{"compound": "slab model of the tetragonal ZrO₂ (101) surface (P42/nmc, free-standing, 6 cation layers)", "system": "indexed on a 3.6 × 3.6 × 5.2 Å cell, bare, doped with 2 Y for Zr and 1 O vacancy per 45 Å² cell, dopants in the second cation layer", "method": "PBEsol on r²SCAN+rVV10 geometries", "remark": "the same calculation in r2SCAN+rVV10 missed its lab check; the doped film is only metastable with the dopants in the middle", "yttrium segregation energy with respect to the slab center (negative values favor segregation) [eV per Y]": -0.404}
{"compound": "slab model of the monoclinic Hf₀.₅Zr₀.₅O₂ (1̄11) surface (P21/c, free-standing, 6 cation layers)", "system": "Hf and Zr in alternate planes, bare, doped with 2 Y for Hf and 1 O vacancy per 44 Å² cell, dopants in the second cation layer", "method": "r²SCAN+rVV10", "remark": "this method missed its lab check; includes a move of the O vacancy to the surface", "yttrium segregation energy with respect to the slab center (negative values favor segregation) [eV per Y]": -0.533}
{"compound": "a free-standing (101) film of 6 cation layers cut from tetragonal (P42/nmc) HfO2", "system": "indexed on a 3.6 × 3.6 × 5.2 Å cell, bare, doped with 1 Y for Hf and 1 interstitial H per 45 Å² cell, dopants in the second cation layer", "method": "one-shot HSE06 on r²SCAN+rVV10 orbitals and geometries", "remark": "the same calculation in r2SCAN+rVV10 missed its lab check; the doped film is only metastable; the doped film is only metastable with the dopants in the middle", "yttrium segregation energy with respect to the slab center (negative values favor segregation) [eV per Y]": -0.729}
{"compound": "a free-standing (10-10) film of 8 cation layers cut from α (corundum, R-3c) Al2O3", "system": "indexed on a 4.8 × 4.8 × 13.0 Å cell, 2×1 cell, bare, doped with 1 Y for Al per 123 Å² cell, dopants in the second cation layer", "method": "r²SCAN+rVV10", "remark": "this method missed its lab check", "yttrium segregation energy with respect to the slab center (negative values favor segregation) [eV per Y]": -2.754}